DFT results

bare Ru(0001), surface Ru atom (bonded to 9 Ru, and to N of the adsorbate; level with the adsorbate-free surface's top heavy atom; one of 2 alike) beside the adsorbed product of the step SiMe3(NMe2) → SiMe3* + NMe2*, coverage 0.99 per nm²
functional: PBEsol ΔSCF on r2SCAN+rVV10 geometries
remark: its lab check passed, but had no case like this; the product may have lower forms
Ru 3d5/2 binding energy (referenced to the Fermi level, calibrated to one measured line): 279.82 eV
Ru 3d5/2 BE shift from the substrate signal: -0.18 eV

bare θ-TaN(0001), ending in Ta, Ru atom (bonded to 3 Ta of the surface) of reacted RuO4 (split into Ru (on Ta) and 4 × O (on Ta)), θ = 1.12 nm⁻²
functional: RPBE ΔSCF on r2SCAN+rVV10 geometries
remark: its lab check passed, but had no case like this; the surface is metastable, as it has a lower form; its calibration, in a metal, may not carry over; other products may be lower; less sure for a transition metal in a compound
Ru 3d5/2 binding energy (referenced to the Fermi level, calibrated to one measured line): 279.11 eV

pristine aluminum (111) substrate, Ru atom (in C5H5Ru; bonded to 5 C, and to 4 Al of the surface) of the adsorbed product of the step RuCp2 → Ru(C5H5)* + C5H5*, θ = 0.91 nm⁻²
functional: r2SCAN ΔSCF on r2SCAN+rVV10 geometries
remark: its lab check passed, but had no case like this; its calibration, in a metal, may not carry over; the product may have lower forms; less sure for a transition metal in a compound
Ru 3d5/2 binding energy (referenced to the Fermi level, calibrated to one measured line): 279.39 eV

amorphous Al2O3 with 7.2 OH per nm², Ru atom (in a molecule with no bond to the surface; bonded to 7 C) of intact adsorbed tricarbonyl(1,3-cyclohexadiene)ruthenium, coverage 0.90 per nm²
functional: PBEsol ΔSCF on r2SCAN+rVV10 geometries
remark: its lab check passed, but had no case like this; one small patch, and a learned potential made the glass; the surface is metastable, as it has a lower form; its calibration, in a metal, may not carry over; less sure for a transition metal in a compound
Ru 3d5/2 binding energy (referenced to the vacuum level of the adsorbate-free surface, calibrated to one measured line): 286.99 eV

hydroxylated (-111) surface of monoclinic ZrO2 with 4.5 bridging OH groups per nm², Ru atom (bonded to 8 C) of intact adsorbed RuCpEt(CO)2, θ = 0.75 nm⁻²
functional: r2SCAN ΔSCF on r2SCAN+rVV10 geometries
remark: its lab check passed, but had no case like this; its calibration, in a metal, may not carry over; less sure for a transition metal in a compound
Ru 3d5/2 binding energy (referenced to the vacuum level of the adsorbate-free surface, calibrated to one measured line): 287.09 eV